{"compound": "UNi4Zn", "space_group": "F-43m, No. 216", "system": "+2.4% biaxial strain parallel to (001), zero out-of-plane strain", "method": "DFT-PBEsol", "reflectance at 589 nm [%]": 59.41, "refractive index at 589 nm": 3.567, "extinction coefficient at 589 nm": 3.780, "refractive index at 193 nm": 1.186, "extinction coefficient at 193 nm": 2.468}
{"compound": "Mn2CoPb", "space_group": "F-43m", "method": "SOGGA", "magnetic moment [μB per atom]": 1.77}
{"compound": "β-TiIr", "space_group": "Pm-3m, No. 221", "system": "12 GPa", "method": "hybrid DFT (HSE06)", "remark": "doubtful", "mean Fermi velocity [10⁵ m/s]": 7.200}
{"compound": "Ag6GeSO8", "space_group": "I41/amd", "method": "MS-PBEl", "formation energy [eV per atom]": -0.66}